Calculated properties

GaB2N2P (space group I-4m2); PBEsol on HSE06 bands+SOC; hole drift mobility μ_p (⊥ c, T = 300 K): 228.3 cm²/Vs; c-axis hole mobility at 300 K: 131.9 cm²/Vs; hole mobility at 300 K averaged over directions in the strained plane: 180.1 cm²/Vs; μ_h,⊥ (⊥ to strained plane, T = 300 K): 228.3 cm²/Vs
SnSi3 (space group P-4m2); PBEsol on HSE06 bands+SOC (remark: doubtful); hole drift mobility μ_p (⊥ c, T = 300 K): 3428 cm²/Vs; c-axis hole mobility at 300 K: 3279 cm²/Vs; hole mobility parallel to the applied stress at 300 K: 3428 cm²/Vs; average μ_h normal to the stress axis at 300 K: 3353 cm²/Vs
TiSnS4 (space group P-3m1); PBEsol on HSE06 bands+SOC (remark: doubtful); hole drift mobility μ_p (⊥ c, T = 300 K): 58.25 cm²/Vs; c-axis hole mobility at 300 K: 15.36 cm²/Vs; hole mobility at 300 K averaged over directions in the strained plane: 58.25 cm²/Vs; μ_h,⊥ (⊥ to strained plane, T = 300 K): 15.36 cm²/Vs
WZn3N4 (space group I-42m); PBEsol on HSE06 bands+SOC; hole drift mobility μ_p (⊥ c, T = 300 K): 30.38 cm²/Vs; c-axis hole mobility at 300 K: 20.73 cm²/Vs; hole mobility at 300 K averaged over directions in the strained plane: 25.56 cm²/Vs; μ_h,⊥ (⊥ to strained plane, T = 300 K): 30.38 cm²/Vs
Al2GaP3 (space group P3m1); PBEsol on HSE06 bands+SOC; hole drift mobility μ_p (⊥ c, T = 300 K): 156.9 cm²/Vs; c-axis hole mobility at 300 K: 83.18 cm²/Vs; hole mobility parallel to the applied stress at 300 K: 83.18 cm²/Vs; average μ_h normal to the stress axis at 300 K: 156.9 cm²/Vs
CdZnS2 (space group P-4m2); PBEsol on HSE06 bands+SOC; hole drift mobility μ_p (⊥ c, T = 300 K): 43.69 cm²/Vs; c-axis hole mobility at 300 K: 39.52 cm²/Vs; hole mobility parallel to the applied stress at 300 K: 39.52 cm²/Vs; average μ_h normal to the stress axis at 300 K: 43.69 cm²/Vs
Al2GaScN4 (space group P3m1); PBEsol on HSE06 bands+SOC; hole drift mobility μ_p (⊥ c, T = 300 K): 31.72 cm²/Vs; c-axis hole mobility at 300 K: 0.086 cm²/Vs; hole mobility parallel to the applied stress at 300 K: 0.086 cm²/Vs; average μ_h normal to the stress axis at 300 K: 31.72 cm²/Vs
CuPt-type AlInP2; PBEsol on HSE06 bands+SOC; hole drift mobility μ_p (⊥ c, T = 300 K): 223.8 cm²/Vs; average μ_h normal to the stress axis at 300 K: 223.8 cm²/Vs
ZnBeTe2 (space group R3m); PBEsol on HSE06 bands+SOC; hole drift mobility μ_p (⊥ c, T = 300 K): 380.3 cm²/Vs; c-axis hole mobility at 300 K: 131.8 cm²/Vs; hole mobility at 300 K averaged over directions in the strained plane: 380.3 cm²/Vs; μ_h,⊥ (⊥ to strained plane, T = 300 K): 131.8 cm²/Vs
AlAuS2 (space group R-3m); PBEsol on HSE06 bands+SOC; hole drift mobility μ_p (⊥ c, T = 300 K): 47.80 cm²/Vs; c-axis hole mobility at 300 K: 52.32 cm²/Vs; hole mobility at 300 K averaged over directions in the strained plane: 47.80 cm²/Vs; μ_h,⊥ (⊥ to strained plane, T = 300 K): 52.32 cm²/Vs
germanium carbide (space group P-6m2); PBEsol on HSE06 bands+SOC; hole drift mobility μ_p (⊥ c, T = 300 K): 332.7 cm²/Vs; c-axis hole mobility at 300 K: 6.672 cm²/Vs; hole mobility at 300 K averaged over directions in the strained plane: 332.7 cm²/Vs; μ_h,⊥ (⊥ to strained plane, T = 300 K): 6.672 cm²/Vs
tantalum mononitride (space group I4_1md); PBEsol on HSE06 bands+SOC; hole drift mobility μ_p (⊥ c, T = 300 K): 6021 cm²/Vs; c-axis hole mobility at 300 K: 2842 cm²/Vs; hole mobility at 300 K averaged over directions in the strained plane: 6021 cm²/Vs; μ_h,⊥ (⊥ to strained plane, T = 300 K): 2842 cm²/Vs
SnGeSi6 (space group P-42m); PBEsol on HSE06 bands+SOC (remark: doubtful); hole drift mobility μ_p (⊥ c, T = 300 K): 2272 cm²/Vs; c-axis hole mobility at 300 K: 1970 cm²/Vs; hole mobility at 300 K averaged over directions in the strained plane: 2272 cm²/Vs; μ_h,⊥ (⊥ to strained plane, T = 300 K): 1970 cm²/Vs
Zn3SSe2 (space group I-4m2); PBEsol on HSE06 bands+SOC; hole drift mobility μ_p (⊥ c, T = 300 K): 72.02 cm²/Vs; c-axis hole mobility at 300 K: 52.94 cm²/Vs; hole mobility at 300 K averaged over directions in the strained plane: 72.02 cm²/Vs; μ_h,⊥ (⊥ to strained plane, T = 300 K): 52.94 cm²/Vs
Ga2InP2As (space group I-4m2); PBEsol on HSE06 bands+SOC; hole drift mobility μ_p (⊥ c, T = 300 K): 362.8 cm²/Vs; c-axis hole mobility at 300 K: 260.4 cm²/Vs; hole mobility at 300 K averaged over directions in the strained plane: 362.8 cm²/Vs; μ_h,⊥ (⊥ to strained plane, T = 300 K): 260.4 cm²/Vs
AlGaBAs3 (space group P3m1); PBEsol on HSE06 bands+SOC; hole drift mobility μ_p (⊥ c, T = 300 K): 1011 cm²/Vs; c-axis hole mobility at 300 K: 291.1 cm²/Vs; hole mobility at 300 K averaged over directions in the strained plane: 1011 cm²/Vs; μ_h,⊥ (⊥ to strained plane, T = 300 K): 291.1 cm²/Vs